r²SCAN gives a (11-20)-oriented Cd2Hg2SeTe3 surface in R3m, #160 (6.9 Å film) a mean distance to the nearest neighbour of 2.726 Å, a distance between the film's outermost nuclei of 5.041 Å and a shortest distance between two atoms of 2.597 Å.
GGA-PBEsol predicts that a (11-20)-oriented BeTiB surface in P-6m2, #187 (4.9 Å film) (remark: doubtful: it includes the strain energy of another functional's geometry) has a surface energy of 3.58 J/m2.
PW91 gives a slab model of the (10-10) surface of NbN (about 8 Å thick) a density of states within about 0.2 eV of the Fermi level of 0.469 states/eV per atom.
GGA-PBE gives a (11-20)-oriented CdSiN2 surface in R3m, #160 (6.3 Å film) an ionization potential of 5.24 eV.
r²SCAN predicts that a free-standing 2D crystal of VS2 in R-3m, #166 (3 layers) has a density of states within about 0.2 eV of the Fermi level of 0.694 states/eV per atom.
PET-OMat-S (machine-learned potential) gives Ni6Al2In7 in R3 a formation energy of -0.22 eV/atom.
rev-vdW-DF2 predicts that a free-standing 2D crystal of MnPSe3 in C2/m, #12 (2 layers) has a density of states within about 0.2 eV of the Fermi level of 0.411 states/eV per atom, a spin polarisation near the Fermi level of 50.81 % and a largest spin moment on one atom of 4.022 μB.
HSE gives a (110)-oriented CdTe surface (7.0 Å film) a theoretical smallest direct gap of 2.329 eV. Experiment gives bulk CdTe (F-43m) a band gap of 1.44 eV (298 K).
SevenNet-0 (machine-learned potential) gives BaSrHfSnO6 in P2/m, #10 an elastic Debye temperature of 469.4 K.
LAK predicts that hexagonal diamond (C) has a theoretical band gap of 4.05 eV. Measurements on C (diamond, Fd-3m) find a band gap of 5.48 eV (298 K).
GGA-PBEsol predicts that a tin-on-gallium substitution (site 1 of 2) in InGa2As3 in Cm, #8 (under +0.8% of biaxial strain in the (10-10) plane ({211} on the underlying cubic axes), 12.5% Sn) has a lattice constant a of 7.205 Å, a lattice constant b of 4.137 Å, a lattice constant c of 10.17 Å, a mean distance from the doped site to its 4 nearest neighbours of 2.651 Å and a change in volume per atom of 2.023 %.
GGA-PBE predicts that the (010) surface of Hf4CN in Cmmm (3.8 Å film) (remark: doubtful: it includes the strain energy of another functional's geometry) has a surface energy of 2.14 J/m2.
GGA-PBEsol predicts that a (10-10)-oriented CoAl surface in R-3m, #166 (5.4 Å film) has a magnetic moment of 0.40 μB/atom.
HSE06@PBE gives a (010)-oriented orthorhombic Ag2SO4 surface (8.5 Å film) an ionization potential of 7.56 eV.
PBEsol+D3 gives Al8As7Sb in C2, #5 a theoretical widest gap near the Fermi level of 1.169 eV and a theoretical gap between filled and empty levels of 1.169 eV.
PW91+U predicts that a titanium-on-vanadium substitution in AuSbV2O7 in C2, #5 (16.7% Ti) has a net spin moment of the cell of 0.969 μB and a largest spin moment on one atom of 0.190 μB.